HSE06 gives a neutral Cu-on-Hf antisite defect in HfCuAl$_{5}$ (P4/mmm, no. 123) (28-atom cell, from the pure elements) (remark: doubtful: it includes the strain energy of another functional's geometry) a formation energy of 1.3 eV. OFR2 gives Ti$_{2}$Ru$_{3}$RhAl$_{2}$ (Pmm2, no. 25) a density of states within about 0.4 eV of the Fermi level of 0.364 states/eV per atom. TM predicts that a neutral Zn-on-Ir antisite (next to 4 Cu and 8 Ir) in Ir2CuZn (P4mm) (32-atom cell, from the pure elements) (remark: doubtful: it includes the strain energy of another functional's geometry) has a formation energy of -0.4 eV. WC predicts that Al$_{5}$P$_{2}$As$_{2}$Sb (010) (Cm, no. 8) (6.0 Å film) has an electron affinity of 5.0 eV. r2SCAN+D3(BJ) predicts that a neutral Te vacancy (site 1 of 2) in Cd5Zn3S6Te2 (R3m) (48-atom cell, from the pure elements) (remark: doubtful: it includes the strain energy of another functional's geometry) has a formation energy of 1.1 eV. OFR2 gives a sheet of Lu$_{2}$CAt$_{2}$ (P$\bar{3}$m1, no. 164) (3 layers) an ionization energy of 4.2 eV. PBEsol gives Sr$_{2}$Ca$_{2}$MgAg (P$\bar{1}$, no. 2) a density of states within about 0.4 eV of the Fermi level of 0.996 states/eV per atom. LDA gives Sc$_{2}$Se (P6$_{3}$/mmc, no. 194) (remark: doubtful: it includes the strain energy of another functional's geometry) a formation energy of -1.0 eV/atom. AK13 predicts that BaMnS$_{2}$O$_{8}$ (R$\bar{3}$, no. 148) has a largest spin moment on one atom of 4.699 μB. WC gives LaYRuCu (110) (F$\bar{4}$3m, no. 216) (4.9 Å film) (remark: doubtful: it includes the strain energy of another functional's geometry) a surface energy of 1.1 J/m2. HSE12 gives MgZn$_{2}$SSe$_{2}$ (100) (Imm2, no. 44) (9.9 Å film) an ionization energy of 6.7 eV. r2SCAN+rVV10 predicts that a C-for-N substitution in Ba$_{4}$N$_{2}$F (R$\bar{3}$m, no. 166) (1 in 8) has a density of states within about 0.4 eV of the Fermi level of 0.249 states/eV per atom. r2SCAN predicts that a (100) film of BaMnFeP$_{2}$ (about 8 Å thick, with Co for the outermost Mn) (remark: doubtful) has a work function of 3.5 eV. r2SCAN predicts that a Pd-for-Cu substitution in Ti$_{3}$Co$_{2}$Cu$_{3}$ (P$\bar{6}$2m, no. 189) (1 in 9) has a substitution energy of -0.9 eV. HISS+SOC gives Tl2HgSnTe4(1 0 0) surface (I-42m, tetragonal) (t_film = 12.6 Å) an ionization energy of 5.7 eV. vdW-DF2 gives ZrSnSe$_{4}$ (Imm2, no. 44) a volume of 30 Å³/atom. r2SCAN predicts that an Al-for-Mg substitution in MgZrO$_{3}$ (R$\bar{3}$, no. 148) (1 in 8) has a net spin moment of the cell of 1 μB and a largest spin moment on one atom of 0.167 μB. vdW-DF3-opt2 predicts that an Au-for-Zn substitution (4-fold site) in La$_{2}$ScZn$_{3}$Ga$_{4}$ (C222, no. 21) (1 in 9) has a density of states within about 0.4 eV of the Fermi level of 0.476 states/eV per atom. LAK gives a neutral W vacancy (next to 4 Mo and 4 W) in TaW2Mo (Pmmm) (32-atom cell, from the pure elements) (remark: doubtful: it includes the strain energy of another functional's geometry) a formation energy of 4.6 eV. r2SCAN predicts that Fe substituting for V in scheelite-type YVO4 (I41/a) (1 in 4) has a lattice constant a of 5.035 Å, a lattice constant c of 11.18 Å, a mean distance from the doped site to its 4 nearest neighbours of 1.725 Å and a change in volume per atom of -0.179 %. LDA predicts that the (0001) surface of C40 CrSi2 (P6222) (12.6 Å film) has a work function of 4.5 eV. As measured, CrSi2 (P6222) has a work function of 3.78 eV. HSE12s predicts that a Ti-for-Zr substitution in Zr$_{6}$C$_{2}$N (P$\bar{3}$1m, no. 162) (1 in 18) (remark: doubtful: the cells may differ in a second way, such as a distortion that only some of them made, so their differences needn't come from the stated change) has a density of states within about 0.4 eV of the Fermi level of 0.574 states/eV per atom. TM predicts that Mn$_{2}$FeAl$_{3}$ (P4/mmm, no. 123) has a density of states within about 0.4 eV of the Fermi level of 0.778 states/eV per atom, a spin polarisation near the Fermi level of -26.87 % and a largest spin moment on one atom of 2.583 μB. PBEsol predicts that the (010) surface of V4Ni2P3 (Amm2) (10.5 Å film) has a work function of 4.2 eV. rVV10 predicts that P substituting for Se in TaPtSe2Te2 (P-3m1) (1 in 8) has a substitution energy of 0.4 eV. HSE06 predicts that the (10-11) surface of BaCa2Mg2Sn2 (R-3m) (4.3 Å film) has a density of states within about 0.2 eV of the Fermi level of 0.429 states/eV per atom. r2SCAN predicts that CaYRh$_{4}$Ge$_{4}$ (P4/mmm, no. 123) has a density of states within about 0.4 eV of the Fermi level of 0.407 states/eV per atom. r2SCAN predicts that a (100) film of Pt$_{2}$Pd$_{2}$Sn (about 9 Å thick ({100} on the underlying tetragonal axes), with Cu for the outermost Pd) has a density of states within about 0.2 eV of the Fermi level of 0.449 states/eV per atom. BEEF-vdW gives a Fe-for-Ni substitution in NiSe$_{2}$O$_{5}$ (C2/c, no. 15) (1 in 4) a calculated widest gap near the Fermi level of 1.292 eV and a calculated gap between filled and empty levels of 0.026 eV. rev-vdW-DF2 predicts that a neutral Ga-on-Al antisite defect (10-fold site) in Ca$_{2}$Ga$_{2}$Al$_{5}$ (P4/mmm, no. 123) (36-atom cell) has a density of states within about 0.4 eV of the Fermi level of 0.336 states/eV per atom. SOGGA gives the (101) surface of CaY4Pt5 (P4/mmm) (13.5 Å film) a density of states within about 0.2 eV of the Fermi level of 0.578 states/eV per atom. TM predicts that a Ge-for-O substitution (2-fold site) in CuSiO$_{3}$ (Pmma, no. 51) (1 in 24) (remark: not the ground state; doubtful: the moment doesn't fit the electron count, so bands are partly filled on this k-mesh) has a net spin moment of the cell of 5.596 μB and a largest spin moment on one atom of 0.667 μB.